| compound | space group | case | functional | calculated lowest direct bandgap [eV] |
|---|---|---|---|---|
| cubic K$_2$SnCl$_6$ | Fm$\bar{3}$m, #225 | +2.25% biaxial strain in the (001) plane | HSE06 | 3.760 |
| AlBP$_2$ | P$\bar{6}$m2, #187 | - | GW (G₀W₀@PBEsol) | 1.503 |